Calculations on N(O)–N(O) in zircon-type ZrSiO₄ (charge -1, spin 1/2, about C1 symmetry, nucleus: Zr with 2 N at 2.04 to 2.26 Å and 6 O at 2.17 to 2.38 Å, 2.26 Å from the atom with the most spin) with PBEsol on HSE06 geometries (remark: this charge is never the stable one; the isotropic part lacks core polarization) yield a ⁹¹Zr anisotropic hyperfine coupling constant b (A∥ = a + 2b) of 0.57 MHz.
Calculations on Mg(Zr)–N(O) in monoclinic zirconium(IV) oxide (space group P2₁/c) (charge +2, spin 1/2, on the O site with 3 Zr at a mean 2.09 Å, about C1 symmetry, nucleus: Zr with 7 O at 2.09 to 2.28 Å, 3.31 Å from the atom with the most spin) with r²SCAN on HSE06 geometries (remark: the isotropic part lacks core polarization; in a test radical the isotropic part was over 25% off the all-electron value) yield a ⁹¹Zr anisotropic hyperfine coupling constant b (A∥ = a + 2b) of -2.86 MHz.
With PBEsol on HSE06 geometries, we obtain for Ta on Hf's site in HfZrO4 (space group Pc) (polar orthorhombic phase, Hf and Zr in alternate (001) planes, charge -2, spin 1/2, about C1 symmetry, nucleus: Zr with 7 O at 2.04 to 2.25 Å, 3.4 Å from the atom with the most spin) (remark: hardly checked against measurements for such a metal; this charge is never the stable one; the isotropic part lacks core polarization) a ⁹¹Zr anisotropic hyperfine coupling constant b (A∥ = a + 2b) of 0.96 MHz.